Simulation summary

We ran r2SCAN on an oxygen-site vacancy next to magnesium at the silicon position in alpha-quartz SiO<sub>2</sub> (P3<sub>2</sub>21) (in the q = -2 charge state) (remark: the vacancy's electrons may be shared out unevenly) and found that its QTAIM charge of a single Si atom 2.0 Å away from the defect centre is 1.74 e, its QTAIM charge of a single O atom 2.2 Å away from the defect centre is -1.59 e, its average Bader charge of 2 O atoms 2.3 Å from the defect center is -1.59 e, its QTAIM charge of a single O atom 3.0 Å away from the defect centre is -1.62 e, its QTAIM charge of a single O atom 3.2 Å away from the defect centre is -1.63 e and its QTAIM charge of a single Si atom 3.3 Å away from the defect centre is 3.21 e.

We ran r2SCAN on r2SCAN+rVV10 geometries on a surface Si atom (bonded to 2 Si, and to 2 F of the adsorbate; level with the adsorbate-free surface's top heavy atom) beside reacted SF6 (split into F4S (with no bond to the surface) and 2 × F (on Si)) on Si(100)-(2×1), with one H on each dimer atom (coverage 0.85 per nm²) (remark: other products may be lower) and found that its ground-state QTAIM charge of Si is 1.42 e and its Bader charge on Si in the core-hole state, including the charge of the hole is 0.85 e.